Simulation summary

formula  space group  system  functional  remark  result
gas-phase reaction GeCl3(OiPr) → GeCl2(OiPr) + Cl  -  -  a collision-limit estimate on ωB97M(2)//PBE0-D3(BJ)  not checked against measurements  log10 k_∞ (s⁻¹), upper bound, 200 °C -24.8; log10 k_∞ (s⁻¹), upper bound, 300 °C -17.4; log10 k_∞ (s⁻¹), upper bound, 400 °C -12.2
m-HfO2 (001) slab in vacuum (P21/c, 6 cation layers)  -  2×1 cell, bare  one-shot HSE06 on r2SCAN+rVV10 orbitals and geometries  this method missed its lab check; the k-mesh can miss a band edge  bulk-referenced ionization potential (average of the two surfaces) 8.52 eV
polar orthorhombic (Pca21) HfO2 with Ca on 3.12% of the cation sites and compensating vacancies on 1.56% of the O sites  -  (001) film at 0% biaxial strain, one quasi-random Hf31CaO63 cell, single domain, axis 1 the long one and 3 along the polarization as counted from fluorite  PBEsol  not checked against measurements  piezoelectric strain coefficient d33,f of a clamped thin film, normal to the film plane -3.21 pm/V
Mo_4 on single-layer MoTe2  -  lowest heaped or upright form  r2SCAN+rVV10  -  minimum Mo-Mo interatomic distance in the cluster 2.20 Å; shortest bond length to surface Te 2.59 Å; cluster net charge from Bader analysis 0.81 e; total Hirshfeld spin moment of the cluster 0.0 μB; cluster/support interaction energy with the isolated cluster kept at its adsorbed geometry (positive for attraction) 4.57 eV
complexation of aqueous Ti(OH)4(H2O)2 by C6H13NO4 to form Ti(C6H11NO4)(OH)2 plus 4 H2O  -  ligand, in any protonation state: bicinate  PBE0-D3(BJ)/SMD//B3LYP-D4 with no outer waters  not checked against measurements, and ωB97M-V/SMD's mean absolute error on binding constants is 8.1 log units  logarithm of the equilibrium constant (log_10 K) at 25 °C 14.3
gas-phase dissociative ionization e⁻ + BCl(NEtMe) → BCl + NEtMe⁺ (rearranged) + 2 e⁻  -  -  B2GP-PLYP-D3(BJ)//ωB97X-D3(BJ)  not checked against measurements  thermochemical threshold E_th(0 K) 8.93 eV
the gas-phase dissociative ionization e⁻ + MoCl2Br → MoCl2⁺ + Br + 2 e⁻  -  -  r2SCAN-D4//ωB97X-D3(BJ)  not checked against measurements  thermochemical threshold E_th(0 K) 11.98 eV
reaction IrH(CO)4(g) + 9/2 H2O2(g) → Ir(s) + 4 CO2(g) + 5 H2O(g)  -  -  ωB97M-V with measured sublimation enthalpies  this method missed its lab check  Δ_rH(298 K) -16.24 eV
amorphous indium gallium zinc oxide with an atomic ratio of In:Ga:Zn = 3:1:2  -  O atom (neighbours Ga at 1.87 Å (which has 4 O), Zn at 2.19 Å (4 O), In at 2.31 Å (5 O), In at 2.35 Å (5 O); 2.79 Å from the defect) at an O vacancy (charge +2; the missing O was bonded to 3 In and 1 Zn; nearest metals In at 2.4 Å, In at 2.4 Å, In at 2.4 Å, Zn at 2.9 Å and In at 3.2 Å)  r²SCAN  not checked against measurements; a learned potential made the glass; without the cell's charged background, about 0.2 eV higher per unit of positive charge; with the core hole its sign may differ  O 1s binding energy shift without final-state effects, relative to the O average in the defect-free film 0.48 eV; O 1s binding energy shift in the initial-state approximation, relative to the same atom without the defect 0.82 eV
bare (110) face of molybdenum  -  reaction Hthd → thd* + H* (by O-H scission; Hthd = 2,2,6,6-tetramethyl-3,5-heptanedione (enol)), 1.54 nm² cell, gas at 10 Pa  transition-state theory on r2SCAN+rVV10  this method missed its lab check on sticking probabilities  log10 of the site-normalized net reaction rate in s⁻¹ at 150 °C, with competing channels neglected 4.3; log10 of the site-normalized net reaction rate in s⁻¹ at 250 °C, with competing channels neglected 4.2; log10 of the site-normalized net reaction rate in s⁻¹ at 350 °C, with competing channels neglected 4.2; log10 of the site-normalized net reaction rate in s⁻¹ at 450 °C, with competing channels neglected 4.2
InGaZnO4  P2/m  Zn on Ga's site next to interstitial H, Ga and Zn ordered in rows, charge +1, spin 1/2, about C1 symmetry  PBEsol on HSE06 geometries  -  integrated spin density summed over all Ga sites -0.01 electrons; integrated spin density summed over all H sites 0.00 electrons; integrated spin density summed over all In sites 0.00 electrons; integrated spin density summed over all O sites 0.89 electrons; integrated spin density summed over all Zn sites 0.12 electrons
AlAs  F-43m  slip by 1/6[11-2] on (111), in the glide set, with 10×10²⁰ free holes per cm³  r²SCAN  not checked against measurements  unstable stacking-fault energy, relaxed only along the normal 1021 mJ/m²; u_max/u_slip on the γ-line, with relaxation only perpendicular to the slip plane 0.5; peak restoring shear stress from the GSFE curve, normal-only relaxation 14.13 GPa; GSFE at full slip (normal relaxation only) 23.4 mJ/m²
α-cristobalite SiO2(101) with 4.9 single silanols per nm²  -  etch step (*O)SiF3 + HCl(g) → *OH + SiClF3(g) (HCl breaking the last Si-O back bond), 1.63 nm² cell  transition-state theory on HSE06-D3(BJ)//r2SCAN+rVV10  r2SCAN+rVV10 missed its lab check on barriers  log10(r/s⁻¹) for barrier crossing per vacant site from the gas at 1 Torr and 25 °C -13.0; log10(r/s⁻¹) for barrier crossing per vacant site from the gas at 1 Torr and 250 °C -6.6; log10(r/s⁻¹) for barrier crossing per vacant site from the gas at 1 Torr and 600 °C -3.1; log10 of the rate constant in s⁻¹ for reaction from the adsorbed state at 25 °C -9.5; log10 of the rate constant in s⁻¹ for reaction from the adsorbed state at 250 °C -0.4; log10 of the rate constant in s⁻¹ for reaction from the adsorbed state at 600 °C 4.4
5-layer stack of BN in Ab Ca Bc Cb Ba stacking  -  sites lettered from the bottom, anions in capitals  HSE06 on r2SCAN+rVV10 geometries  not checked against measurements  highest valence-band energy minus the top-side vacuum energy, at 0.93 of the way from the Γ point to the K point -6.530 eV; projected weight of the highest-energy valence band state on layer 1 from the bottom 0.00 %; projected weight of the highest-energy valence band state on layer 2 from the bottom 5 %; projected weight of the highest-energy valence band state on layer 3 from the bottom 43 %; projected weight of the highest-energy valence band state on layer 4 from the bottom 46 %; projected weight of the highest-energy valence band state on layer 5 from the bottom 6 %
one Fe atom on free-standing monolayer 1H-MoS2 with a vacancy of one Mo and three of its S neighbours (cut from the upper face)  -  -  HSE06+rVV10 on r2SCAN+rVV10 geometries  the same calculation in r2SCAN+rVV10 missed its lab check  adsorption energy at the most stable site, relative to the isolated atom (positive = bound) 4.55 eV; energy of the lowest-energy site referenced to the adatom on the pristine sheet -3.51 eV
H-transfer step from adsorbed CH3CCHC to the Ru(10-15) surface, CH3CCHC* → CH2CCHC* + H*  -  -  optB88-vdW//rev-vdW-DF2  not checked against measurements  surface reaction energy ΔE, each adsorbate in its own cell -0.08 eV